DFT results

Crystal, Case, Theory, Remark, Result
reaction Mo((CH3)3CN)2(N(CH3)2)2* → Mo(CH3C(CH2)(CH3)N)((CH3)3CN)(N(CH3)2)2* + H* on Mo(110) precovered with 9.1 O per nm², 1.75 nm² of surface per periodic cell, optB88-vdW//rev-vdW-DF2, the same calculation in rev-vdW-DF2 missed its lab check on clean surfaces' barriers, E_TS − E(gas-phase reactant) -1.69 eV; difference in gas-referenced transition-state energy between the covered and clean surfaces (covered − clean) 2.13 eV
the reaction HCOOH* → HCO* + OH* on Ru(10-15) precovered with 0.6 cymene per nm², "1.69 nm² cell, cymene: p-cymene", optB88-vdW//rev-vdW-DF2, the same calculation in rev-vdW-DF2 missed its lab check on clean surfaces' barriers; the search may have missed a lower arrangement of the layer; any barrier to entering the layer is left out, E_TS − E(gas-phase reactant) -0.97 eV
transfer of one chlorine atom from adsorbed Al(acac)Cl2 to the Al/Rh-terminated RhAl(110) surface to form adsorbed Al(acac)Cl, acac: acetylacetonate, RPBE//rev-vdW-DF2, -, E_TS − E(gas-phase reactant) 1.10 eV
O2(a) → 2 O(a) over Rh(111) predosed with Cl to 4.0 atoms/nm², 1.01 nm² of surface per periodic cell, RPBE//rev-vdW-DF2, any barrier to entering the layer is left out, E_TS − E(gas-phase reactant) -0.47 eV
the reaction C2H4* → CH2CH* + H* on Ir(111) precovered with 3.9 C per nm², 1.03 nm² cell, rev-vdW-DF2, this method missed its lab check on clean surfaces' barriers; the search may have missed a lower arrangement of the layer; any barrier to entering the layer is left out, E_TS − E(gas-phase reactant) -0.70 eV
CH3CH2CH2CH3(ads) → CH3CH2CH2CH2(ads) + H(ads) on the Ni(111) surface, -, RPBE//rev-vdW-DF2, -, E_TS − E(gas-phase reactant) 1.36 eV
reaction Ru(acac)2(CO)2* → Ru(acac)2(CO)* + CO* on Ru/Si-terminated CsCl-type RuSi(110), acac: acetylacetonate, RPBE//rev-vdW-DF2, -, E_TS − E(gas-phase reactant) 2.04 eV
reaction Si(CH3)3(N(C(CH3)(NCH3))(CH3))* → Si(CH3)2(N(C(CH3)(NCH3))(CH3))* + CH3* on Cu(111), -, RPBE//rev-vdW-DF2, -, E_TS − E(gas-phase reactant) 2.92 eV
reaction Al(CH3CH(CH2)CH3)2(CH3O)* → Al(CH3CH(CH2)CH3)2* + CH3O* on Al-terminated Al3Ta(110), -, rev-vdW-DF2, this method missed its lab check, E_TS − E(gas-phase reactant) -1.53 eV
the reaction Si3H8* → SiH3SiH2SiH2* + H* on Si-terminated tetragonal MoSi2(112) precovered with 12.1 O per nm², 1.24 nm² cell, optB88-vdW//rev-vdW-DF2, the same calculation in rev-vdW-DF2 missed its lab check on clean surfaces' barriers; the layer has a lower arrangement that the search missed; the surface itself rearranges; may include a further rebuilding of the surface; any barrier to entering the layer is left out; the saddle is mainly another motion than the bond's breaking, E_TS − E(gas-phase reactant) -0.02 eV
reaction Ni(iPr-amd)2* → Ni(iPr-amd)* + iPr-amd* on Ni/Si-terminated NiSi(111) precovered with 2.6 H per nm², "1.54 nm² cell, iPr-amd: N,N'-diisopropylacetamidinate", RPBE//rev-vdW-DF2, "the layer rearranges into a higher form than its reference, and a lower one may exist", E_TS − E(gas-phase reactant) -0.01 eV; difference in gas-referenced transition-state energy between the covered and clean surfaces (covered − clean) -0.87 eV
reaction Cu(acac)2* → Cu(acac)* + acac* on Al-terminated θ-CuAl2(001) precovered with 1.1 acac per nm², "1.83 nm² cell, acac: acetylacetonate", r2SCAN+rVV10//rev-vdW-DF2, "the same calculation in rev-vdW-DF2 missed its lab check on clean surfaces' barriers; the barrier may be far too high, as the path may not begin at the reactant's lowest pose; the surface itself rearranges", E_TS − E(gas-phase reactant) -3.44 eV